r2SCAN meta-GGA gives L12 Mn3Ir (space group Pm-3m, cubic) a mean Bader charge (Mn) of 0.52 e and a mean Bader charge (Ir) of -1.55 e.